DFT results

GLLB-SC predicts that Sr3SiSe (P3m1) (under 4 GPa pressure) has a m_e* of 0.41 m₀.
optB88-vdW gives HfSn3O8 (P-42m) a m_e* of 0.24 m₀.
DFT-r2SCAN predicts that NaLuTi2O6 (Amm2) has a m_e* of 1.62 m₀.
DFT-PBE predicts that CsNaPb2I6 (P4/mmm) has a m_e* of 0.17 m₀.
DFT-PBE gives ZrGeSi2O8 (C2/m) (+1.6% (001) biaxial strain) a m_e* of 0.92 m₀.
optB88-vdW gives Y2AlN3 (Immm) (remark: doubtful) a m_e* of 0.30 m₀.
DFT-PBE gives Zr3Si5C8 (P-4) a m_e* of 0.46 m₀.
PW91 predicts that HgZn3S4 (P3m1) (+1.5% (0001) biaxial strain) has a m_e* of 0.12 m₀.
DFT-PBE gives SnHfSi2O8 (C2) (in the SnGeSi2O8 lattice) a m_e* of 0.73 m₀.
DFT (LDA) gives SnPtS4 (P2/m) a m_e* of 0.46 m₀.
DFT-r2SCAN gives Mg5Se4Te (I-4m2) a m_e* of 0.22 m₀.
PBE+D3(BJ) gives WMo3S8 (Pmm2) (-1% (010) biaxial strain) (remark: doubtful) a m_e* of 0.66 m₀.
DFT-r2SCAN gives rock-salt BaS (Fm-3m) (+1.5% biaxial strain in the (001) plane) (remark: doubtful) a m_e* of 0.44 m₀.
GLLB-SC gives SnGeN2 (Ima2) ((001) biaxial strain, ε_∥ = -2.25%, ε_⊥ = 0) a m_e* of 0.28 m₀.
DFT-PBE gives MgZn3O4 (Amm2) (-2% uniaxial strain along [100]) a m_e* of 0.22 m₀.
DFT-PBEsol predicts that SiGe5N8 (Pm) has a m_e* of 0.29 m₀.
DFT-PBEsol predicts that In4GaAl2P7 (R3m) (at 0.5 GPa) has a m_e* of 0.12 m₀.
PBE+D3(BJ) gives zirconium tetrachloride (ZrCl4) (P2/c) (remark: doubtful) a m_e* of 3.17 m₀.
DFT-PBEsol predicts that SrCd2PAs (P4mm) has a m_e* of 0.23 m₀.
DFT-PBE predicts that Al3GaSb2As2 (Cmm2) (remark: doubtful) has a m_e* of 0.13 m₀.
When unstrained SiC (α, P63mc) is measured, the electron mass is 0.6 m_e (averaged effective mass). PBE+D3(BJ) gives 8H-SiC (P63mc) (+1.5% biaxial strain in the (0001) plane) a m_e* of 0.38 m₀.
DFT-PBE gives Sr2OCl2 (Cmmm) a m_e* of 0.60 m₀.
DFT-r2SCAN predicts that CaSnHf2O6 (Amm2) has a m_e* of 0.83 m₀.
DFT-PBE gives SnGeSe2 (Pmc21) (uniaxial ε_[100] = +2%, ε_⊥ = 0) a m_e* of 0.35 m₀.